PBEsol run on Fr2Mn2BrCl5 (Amm2, #38), +0.8% [100] uniaxial strain (remark: not the ground state) finished: largest spin moment on one atom = 4.424 μB, energy relative to the unstrained cell = 0.257 meV/atom, uniaxial stress, positive in tension = 0.353 GPa
r2SCAN run on Mn3HgS2Se2 (R3m, #160) (remark: not the ground state) finished: largest spin moment on one atom = 4.545 μB
PBEsol+SOC run on molybdenum vanadium telluride MoVTe4 (P-6m2, #187) finished: largest spin moment on one atom = 0.899 μB, largest orbital moment on one atom, in size = 0.003 μB
PBEsol run on MnFeSi8 (Cmmm) (remark: doubtful) finished: largest spin moment on one atom = 0.283 μB
r2SCAN+SOC run on magnesium nickel oxide Mg2NiO3 (Immm, #71), -1.5% [100] uniaxial strain finished: largest spin moment on one atom = 1.614 μB, largest orbital moment on one atom, in size = 0.077 μB
HSE06 run on CeZrPd2Sb2 (C2/m) finished: largest spin moment on one atom = 0.989 μB
HSE06+D3 run on VSeBr (P21/m, #11), pressurized to 4 GPa finished: largest spin moment on one atom = 2.083 μB
r2SCAN run on CoHgC4N4Se3S (P1, #1) finished: largest spin moment on one atom = 2.478 μB